Computed values

monoclinic ZrTa<sub>5</sub>C<sub>6</sub> in P2/m, monoclinic by DFT-PBEsol => formation energy per atom -0.73 eV per atom
orthorhombic Pb<sub>2</sub>BiNbO<sub>6</sub> in Amm2, orthorhombic, biaxially strained by -2% in the (010) plane by DFT (r2SCAN) => hole effective mass m<sub>h</sub>* harmonically averaged over directions 0.683 m_0, E(ε) − E(0) 3.978 meV per atom, average in-plane normal stress (+ tensile, − compressive) -1.935 GPa